Simulation summary

H_i in a-In-Ga-Mg-O (In:Ga:Mg = 1:1:1) (mean over 4 sites with 2 In around the site) was studied in HSE (remark: a learned potential made the glass; probably too shallow; leaves out levels buried in the valence band), where its E$_{KS}$(H, occupied) − E$_{C}$ at charge state -1 equals -2.29 eV.